We ran r2SCAN meta-GGA on a neutral vacancy on the Se sublattice (v_Se) (next to 1 Cr, 2 Ti and 1 V) in triclinic CrTiVSe4 (P1, No. 1) (35-atom cell, from the pure elements) and found that its E_form is 3.37 eV.
When a neutral Cu self-interstitial (Cu_i) in tetragonal CaCu2Zn2 (I4/mmm, No. 139) (25-atom cell, from the pure elements) is calculated with DFT-LDA (remark: doubtful: it includes the strain energy of another functional's geometry), the E_form is 0.70 eV.